PtIr3Hf12 (space group Fm-3, no. 202) by r²SCAN-L (remark: doubtful: it includes the strain energy of another functional's geometry) → energy of mixing ΔE_mix (reference states: Hf3Pt and Hf3Ir, both in space group Pm-3n) 0.205 meV/atom